Simulation summary

| crystal | system | functional | remark | ¹⁷O quadrupolar coupling constant C_Q [MHz] | quadrupolar asymmetry parameter η_Q |
|---|---|---|---|---|---|
| low-density a-InGaZnO4 (ρ = 4.75 g/cm³) | O atom (bonded to 2 Ga and 1 Zn; 3.24 Å from the defect) at interstitial H (charge +1; as a hydroxyl; nearest metals Ga at 2.4 Å, In at 2.6 Å, Zn at 2.8 Å, Ga at 3.2 Å and Zn at 3.3 Å) | DFT (r2SCAN) | such values missed their lab check; a learned potential made the glass | 4.78 | 0.49 |